First-principles data

- ordered Mg0.5Zn0.5Te0.5Se0.5 in R3m, carriers: electrons: a thermal average over PBEsol's bands (fitted to HSE06's, with spin-orbit coupling) conduction-band conductivity mass m*σ based on HSE06 band energies 0.172 m_e
- LiSrP in P63/mmc: a thermal average over PBEsol's bands (fitted to HSE06's) conduction-band conductivity mass m*σ based on HSE06 band energies 0.474 m_e